DFT results

CsTlCaBr6 (space group P312) by r²SCAN+rVV10 => basal-plane hole effective mass 5.4 m_e, hole effective mass along [001] 38 m_e
CaNpO$_2$Br (space group P2$_1$/m, No. 11) by r²SCAN => hole effective mass along [010] 17 m_e
Li$_4$InSbO$_6$ (space group C2, No. 5) by r²SCAN => effective mass of holes at 7° to the ab-plane normal 2.0 m_e, hole effective mass along [010] 2.3 m_e, hole eff. mass (7° from a) 3.7 m_e
Cs$_3$Sr$_2$PbBr$_9$ (space group P$\bar{3}$m1, No. 164) by r²SCAN+rVV10 => basal-plane hole effective mass 4.2 m_e, hole effective mass along [001] 9.3 m_e
Na3LaAc2S6 (space group C2/m) by r²SCAN+rVV10 => m*$_h$ (26° off [10$\bar{1}$]) 1.4 m_e, hole effective mass along [010] 2.3 m_e, m*$_h$ (16° off [101]) 2.4 m_e
C16H14ClNO (space group P21) by r²SCAN+rVV10 => hole eff. mass (4° from a) 9.9 m_e, hole effective mass along [010] 38 m_e, effective mass of holes at 4° to the ab-plane normal 46 m_e
Na2NpF8 (space group I4/mmm) by r²SCAN => basal-plane hole effective mass 19 m_e
LiIrAg$_2$H$_6$ (space group P$\bar{3}$m1, No. 164) by r²SCAN => basal-plane hole effective mass 0.60 m_e, hole effective mass along [001] 1.5 m_e